Computed values

Formula  Symmetry  Method  Remark  Result
rhombohedral K$_{3}$S$_{8}$Tm$_{3}$Zr  R-3m, rhombohedral  r²SCAN+rVV10  4f levels left out  theoretical E$_{g}$ (direct) 2.15 eV
orthorhombic Cl$_{5}$Cs$_{2}$In$_{2}$  Imma, orthorhombic  r²SCAN+rVV10  -  nearest-neighbour bond length d(In–Cl) 2.62 Å; nearest-neighbour bond length d(Cs–Cl) 3.58 Å
MnAl2TeO8  Cmmm  r²SCAN+U  -  abs(m$_{spin}$) on Mn (SOC) 2.59 Bohr magnetons
tetragonal ordered Zr$_{0.5}$Ti$_{0.5}$Al  P4/mmm, tetragonal  r²SCAN  -  zz component of the Zr electric-field-gradient tensor in its principal axis system 2.68 ×10²¹ V/m²; asymmetry parameter η of the Zr EFG tensor 0.00; unsigned quadrupole coupling constant (QCC) of Zr 11.4 MHz; highest Zr NQR frequency 3.43 MHz; zz component of the Ti electric-field-gradient tensor in its principal axis system 2.84 ×10²¹ V/m²; asymmetry parameter η of the Ti EFG tensor 0.00
monoclinic Cl$_{6}$O$_{2}$Os$_{2}$Tl  C2/m, monoclinic  r²SCAN+rVV10  -  nearest-neighbour bond length d(Os–O) 1.83 Å; nearest-neighbour bond length d(Os–Cl) 2.33 Å; nearest-neighbour bond length d(Tl–Cl) 3.15 Å
tetragonal AuLaSc  P4/nmm, tetragonal  r²SCAN  -  nearest-neighbour bond length d(Sc–Au) 2.78 Å; nearest-neighbour bond length d(La–Au) 2.95 Å
MnAu3Te4  P-43m  r²SCAN+rVV10  -  per-atom electron population of the occupied Te(5p) states 4.4; Te 5p-band center vs. E$_{F}$ (occupied states) -3.06 eV
orthorhombic AlGe$_{2}$La$_{6}$  Immm, orthorhombic  r²SCAN  -  La-5d N(E$_{F}$) per eV per La atom 0.71; La-4f N(E$_{F}$) per eV per La atom 0.065; Al-3p N(E$_{F}$) per eV per Al atom 0.23; Ge-4s N(E$_{F}$) per eV per Ge atom 0.006; Ge-4p N(E$_{F}$) per eV per Ge atom 0.12